Calculated properties

Task: estimate the HSE06 (relaxed in HSE06) result for O_i in a-In-Ga-O (In:Ga = 1:1) (at a site where it rests at charge 0 as a peroxide ion, with O bonded to Ga at 1.93 Å, and O bonded to Ga at 1.87 Å, Ga at 1.91 Å) (remark: a learned potential made the glass; not checked against measurements, and a related check on crystals missed; the RPA puts such levels lower in energy; one site in one model).
Answer: (0/2-) transition level below the conduction band 1.02 eV

Task: estimate the DFT-HSE06 result for an O2 molecule at an interstitial site in amorphous InGaZnO with an In:Ga:Zn ratio of 3:1:2 (at a site beside a void where it rests at charge 0 as a triplet O2 molecule, with O bonded to no metal, and O bonded to no metal) (remark: a learned potential made the glass; not checked against measurements, and a related check on crystals missed; one site in one model; includes a lasting rearrangement of the glass).
Answer: (0/2-) transition level below the conduction band 0.23 eV and (-/2-) double acceptor level below the conduction band 0.55 eV

Q: What does HSE06 (relaxed in HSE06) give for N on O's site in amorphous Ga-Zn oxide (Ga:Zn = 2:1) (at an O site originally bonded to Ga at 1.87 Å, Ga at 1.90 Å, Ga at 1.94 Å) (remark: a learned potential made the glass; not checked against measurements, and a related check on crystals missed; one site in one model)?
A: The (+/0) donor level below the conduction band is 2.04 eV, the (0/-) acceptor level below the conduction band is 1.56 eV, the (+/-) transition level above the valence band is 1.51 eV, the (+/0) donor level above the valence band is 1.27 eV and the (0/-) acceptor level above the valence band is 1.74 eV.

Task: estimate the DFT-r2SCAN result for V_O in a-In-Ga-Zn-O (In:Ga:Zn = 10:1:1) (177-atom sample no. 2) (remark: a learned potential made the glass; not checked against measurements; the RPA puts such levels lower in energy).
Answer: thermodynamic (+2/0) level measured downwards from the conduction band minimum, with the site optimized separately for each charge state -0.72 eV

Q: What does HISS give for interstitial O in amorphous In-Zn oxide (In:Zn = 5:1) (at a site where it rests at charge 0 as a peroxide ion, with O bonded to In at 2.19 Å, In at 2.20 Å, In at 2.64 Å, and O bonded to In at 2.13 Å, In at 2.29 Å) (remark: a learned potential made the glass; not checked against measurements, and a related check on crystals missed; a single hole may be bound too weakly; one site in one model; includes a lasting rearrangement of the glass)?
A: The (0/-) acceptor level below the conduction band is 0.21 eV and the (0/-) acceptor level above the valence band is 2.59 eV.

Task: estimate the DD-PBE0 result for N_O in amorphous In-Ga-Zn-O (In:Ga:Zn = 1:2:1) (at an O site originally bonded to Ga at 1.88 Å, Ga at 1.93 Å, Ga at 1.98 Å) (remark: a learned potential made the glass; not checked against measurements, and a related check on crystals missed; one site in one model; includes a lasting rearrangement of the glass).
Answer: (+/-) transition level below the conduction band 1.41 eV and (+/-) transition level above the valence band 2.33 eV

Q: What does HSE06 (relaxed in HSE06) give for V_O in a-In-Ga-Zn-O (In:Ga:Zn = 1:1:2) (162-atom sample no. 3) (remark: a learned potential made the glass; not checked against measurements; the RPA puts such levels lower in energy)?
A: The thermodynamic (+2/0) level measured downwards from the conduction band minimum, with the site optimized separately for each charge state is -0.19 eV.

Q: What does HISS give for F_O in amorphous In-Ga-Zn-O (In:Ga:Zn = 1:4:1) (at an O site originally bonded to Ga at 1.91 Å, Zn at 1.92 Å, In at 2.44 Å) (remark: a learned potential made the glass; not checked against measurements; one site in one model)?
A: The (+/-) transition level below the conduction band is -0.09 eV.

Q: What does HISS give for N_O in amorphous In-Ga-Zn-O (In:Ga:Zn = 2:3:1) (at an O site originally bonded to Ga at 1.87 Å, Ga at 2.04 Å, In at 2.26 Å, In at 2.41 Å) (remark: a learned potential made the glass; not checked against measurements, and a related check on crystals missed; one site in one model; may include the glass's own relaxation)?
A: The (+/-) transition level below the conduction band is 1.72 eV and the (+/-) transition level above the valence band is 1.90 eV.

Task: estimate the HSE06 (relaxed in HSE06) result for a substitutional nitrogen impurity (N_O) in amorphous Ga2O3 (at an O site originally bonded to Ga at 1.90 Å, Ga at 1.90 Å, Ga at 1.98 Å) (remark: a learned potential made the glass; not checked against measurements, and a related check on crystals missed; one site in one model).
Answer: (+/0) donor level below the conduction band 2.29 eV, (0/-) acceptor level below the conduction band 1.68 eV, (+/-) transition level above the valence band 1.72 eV, (+/0) donor level above the valence band 1.42 eV and (0/-) acceptor level above the valence band 2.02 eV

Task: estimate the DFT-HSE06 result for O vacancy in low-density a-InGaZnO4 (density 5.53 g/cm³) (168-atom sample no. 4) (remark: a learned potential made the glass; not checked against measurements; the RPA puts such levels lower in energy; corrected for the glass's own relaxation).
Answer: thermodynamic (+2/0) level measured downwards from the conduction band minimum, with the site optimized separately for each charge state 0.21 eV

Task: estimate the HISS result for interstitial O in amorphous In-Ga oxide (In:Ga = 2:1) (at a site where it rests at charge 0 as a peroxide ion, with O bonded to In at 2.15 Å, In at 2.15 Å, and O bonded to Ga at 1.93 Å, In at 2.30 Å) (remark: a learned potential made the glass; not checked against measurements, and a related check on crystals missed; a single hole may be bound too weakly; one site in one model).
Answer: (0/-) acceptor level below the conduction band 0.30 eV, (-/2-) double acceptor level below the conduction band 1.63 eV, (0/-) acceptor level above the valence band 3.19 eV and (-/2-) double acceptor level above the valence band 1.86 eV

Task: estimate the DFT-r2SCAN result for interstitial O in amorphous In-Ga oxide (In:Ga = 1:2) (at a site where it rests at charge 0 as a peroxide ion, with O bonded to Ga at 1.83 Å, In at 2.26 Å, and O bonded to In at 2.14 Å, In at 2.45 Å) (remark: a learned potential made the glass; not checked against measurements, and a related check on crystals missed; a single hole may be bound too weakly; one site in one model; includes a lasting rearrangement of the glass).
Answer: (0/-) acceptor level below the conduction band 1.01 eV, (-/2-) double acceptor level below the conduction band 1.14 eV, (0/-) acceptor level above the valence band 0.73 eV and (-/2-) double acceptor level above the valence band 0.60 eV

Task: estimate the DFT-r2SCAN result for an interstitial O2 molecule in amorphous In-Zn oxide (In:Zn = 1:3) (mean over sites beside voids) (remark: a learned potential made the glass; not checked against measurements, and a related check on crystals missed).
Answer: (0/2-) transition level below the conduction band 0.26 eV, (0/-) acceptor level below the conduction band 0.43 eV and (-/2-) double acceptor level below the conduction band 0.09 eV

Q: What does DFT-HSE06 give for N_O in amorphous In-Ga-Zn-O (In:Ga:Zn = 3:2:1) (at an O site originally bonded to Ga at 1.85 Å, Ga at 1.97 Å, In at 2.25 Å, In at 2.63 Å) (remark: a learned potential made the glass; not checked against measurements, and a related check on crystals missed; a single hole may be bound too weakly; one site in one model; includes a lasting rearrangement of the glass)?
A: The (0/-) acceptor level below the conduction band is 1.29 eV and the (0/-) acceptor level above the valence band is 1.21 eV.

Q: What does HSE06 (relaxed in HSE06) give for the molecular O2 interstitial defect in amorphous GaZnO (Ga/Zn = 1/5) (at a site beside a void where it rests at charge 0 as a triplet O2 molecule, with O bonded to Zn at 2.29 Å, and O bonded to Zn at 2.44 Å) (remark: a learned potential made the glass; not checked against measurements, and a related check on crystals missed; one site in one model; includes a lasting rearrangement of the glass)?
A: The (-/2-) double acceptor level below the conduction band is 0.69 eV.